Formula & Symmetry & Method & Bulk modulus [GPa] \\
\hline
orthorhombic Cr₅Ir₂Si (chromium iridium silicide) & Pmm2 & PBE & 265 \\